Compound	System	Functional	Remark	C_Q (e²qQ/h) of ⁷¹Ga [MHz]	EFG tensor asymmetry
amorphous Ga-Zn oxide (Ga:Zn = 2:1)	Ga atom (with a share of the trapped electrons; neighbours O at 1.85, 2.00 and 2.00 Å; nearest metal Ga at 2.47 Å; 1.76 Å from the defect) at an O vacancy with one H 3.5 Å away (charge -1; as H on metal; the missing O was bonded to 2 Ga and 1 Zn; the metals nearest to the vacant site are Ga at 1.3 Å, Ga at 1.8 Å, Zn at 2.1 Å, Ga at 3.2 Å and Ga at 3.5 Å)	r²SCAN	such values missed their lab check; a learned potential made the glass; metals trap two of the electrons; the sign means little, as η is near 1	-25.6	0.95